Simulation summary

Compound	Symmetry	Functional	Result
tetragonal ZrSi5N8	I-4, #82	GFN1-xTB (tight binding)	elastic constant C33 241.8 GPa; elastic constant C44 74.89 GPa; ν (Hill average) 0.361; polycrystalline longitudinal elastic wave velocity vl 8.598 km/s; vt (polycrystal) 4.007 km/s; Debye temperature derived from elastic moduli 603.5 K
trigonal ordered GaTe0.25Se0.25S0.5	P3m1, #156	rVV10	elastic constant C33 37.71 GPa; elastic constant C44 9.26 GPa; ν (Hill average) 0.264